compound  case  theory  remark  solute binding energy at the most stable site relative to a substitutional site in bulk Ir, negative if bound [eV]
S at the Σ9 symmetric tilt grain boundary with [1-10] tilt axis and (114) habit plane in fcc Ir  one impurity atom per 1.25 nm²  DFT-r2SCAN  this method missed its lab check  -1.72